According to a fit to the RPA's screening (on r²SCAN's bands), wurtzite MgSe has an inverse screening radius of 1.14 Å⁻¹.

According to a fit to the RPA's screening (on r²SCAN's bands), cubic Cs<sub>2</sub>Mg<sub>2</sub>Be<sub>3</sub>F<sub>12</sub> (cesium magnesium beryllium fluoride) (P2<sub>1</sub>3, cubic) has an inverse screening radius of 1.41 Å⁻¹.

At the a fit to the RPA's screening (on r²SCAN's bands) level, monoclinic Tl<sub>2</sub>HgCd<sub>3</sub>Te<sub>5</sub> (thallium mercury cadmium telluride) (Cm, monoclinic) shows an inverse screening radius of 1.13 Å⁻¹.

At the a fit to the RPA's screening (on r²SCAN's bands) level, orthorhombic Rb<sub>2</sub>GeF<sub>6</sub> (Fdd2, orthorhombic) shows an inverse screening radius of 1.38 Å⁻¹.